Simulation summary

With PBEsol, we obtain for ordered CdGe0.5Si0.5N2 in I-4, tetragonal a bulk modulus B0 of 174 GPa. Calculations on Ca4SbAs in P4/mmm with PET-OMat-S (machine-learned potential) yield a bulk modulus B0 of 36 GPa. Calculations on MgAl2GeO6 in R3 with SevenNet-l3i5 (machine-learned potential) yield a bulk modulus B0 of 196 GPa. Calculations on ordered Rb0.25K0.75IBr0.5Cl0.5 in P1, triclinic with PBEsol yield a bulk modulus B0 of 11 GPa.